Calculated properties

| Compound | Case | Theory | Remark | Initial-state O 1s binding-energy shift (relative to its element's mean in the defect-free film) [eV] | Initial-state O 1s binding-energy shift (relative to the same atom without the defect) [eV] |
|---|---|---|---|---|---|
| InGaZnO4 with an amorphous structure | O atom (bonded to 2 In and 1 Ga; 2.90 Å from the defect) at interstitial H (charge -1; as H on metal; nearest metals In at 1.8 Å, In at 2.0 Å, Ga at 3.0 Å, Ga at 3.0 Å and In at 3.1 Å) | r2SCAN | not checked against measurements; a learned potential made the glass; usually not the lowest form at this charge; includes a lasting rearrangement of the glass; without the cell's charged background, about 0.2 eV higher per unit of positive charge; with the core hole its sign may differ | -0.41 | 0.09 |